Within r2SCAN+D4, rhombohedral As1 Sb1 Se2 Te1 (R3m) is found to have a volume of 27.0 A^3/atom.
tetragonal Be8 Cd7 P32 Sn16 Sr1 (P-4) was studied in r2SCANh, where its enthalpy of formation equals -0.22 eV/atom.
Within r2SCAN+rVV10, the (10-11) rhombohedral ordered Sn0.25Ge0.75Te surface (R3m) is found to have a γ_surf of 0.35 J/m².
Within HSE06, AgP15 (P-1) is found to have a calculated minimum direct band gap of 1.83 eV.
Within r2SCAN, tetragonal F3 Li4 (P4/nmm) is found to have a calculated E_g of 0.00 eV.
Within the study of a defect (r2SCAN, against HSE06's band edges), carbon in an interstitial position (C_i) in orthorhombic Ru2Si3 (diruthenium trisilicide) (Pbcn) is found to have an E_form (mid-gap Fermi level, growth conditions favoring the defect) of 3.50 eV and an energy to form the interstitial from its elemental reservoir at a mid-gap Fermi level of 3.38 eV.
Ta14AuS2 (R-3) was studied in r2SCAN, where its net magnetization equals 0.00 Bohr magnetons per atom.
Within r2SCAN, rhombohedral Au3 O6 Pb1 (R-3) is found to have a rigidity modulus of 32 GPa and a Young modulus of 84 GPa.
Within PBEsol, Fe2Ga3 (P-3m1) (elements: metals) is found to have a formation energy of the most stable exchange antisite pair of 0.91 eV.
Interstitial oxygen (O_i) in rhombohedral Ir1 O6 Y3 (R-3) was studied in r2SCAN, against HSE06's band edges, where its acceptor level above the VBM equals 1.05 eV and its energy separation between the deepest defect level and the nearest band edge equals 1.37 eV.
BaPt2O6 (P-31m) was studied in r2SCAN+rVV10, where its rigidity modulus equals 34 GPa and its Young modulus equals 91 GPa.
Within r2SCAN, orthorhombic Ni2 Th1 (Cmmm) (treated as non-magnetic) is found to have a density of 10.68 g cm⁻³, an atomization energy per atom of 5.45 eV/atom and a DOS(E_F) of 1.036 per eV per atom.